Simulation summary

monoclinic UO(P2O7) [C2/m, no. 12] | r²SCAN+rVV10 | nearest neighbours (P–O) 1.47 Å | nearest neighbours (U–O) 1.78 Å
trigonal lithium indium molybdenum oxide LiInMo3O8 [P3m1, no. 156] | r²SCAN+U | nearest neighbours (Li–O) 1.81 Å | nearest neighbours (Mo–O) 1.97 Å | nearest neighbours (In–O) 2.15 Å
Ba6BiTe2I3 [C2/m] | r²SCAN+rVV10 | nearest neighbours (Ba–Bi) 3.42 Å | nearest neighbours (Ba–Te) 3.44 Å | nearest neighbours (Ba–I) 3.59 Å
rhombohedral rubidium potassium cerium selenide Rb4KCe3Se8 [R-3m, no. 166] | r²SCAN+rVV10 | nearest neighbours (Ce–Se) 2.89 Å | nearest neighbours (K–Se) 3.15 Å | nearest neighbours (Rb–Se) 3.31 Å